Calculated properties

According to r²SCAN, Ru7Nb3O20 (Cmmm) has a G-modulus of 94 GPa and a Young's modulus of elasticity of 251 GPa.
At the r²SCAN+U level, CdNi3F8 (R-3) shows a G-modulus of 49 GPa and a Young's modulus of elasticity of 130 GPa.
According to r²SCAN, NaHoO2 (R-3m) has a G-modulus of 61 GPa and a Young's modulus of elasticity of 151 GPa.
According to r²SCAN, TaAgAl (P2/m) has a G-modulus of 37 GPa and a Young's modulus of elasticity of 103 GPa.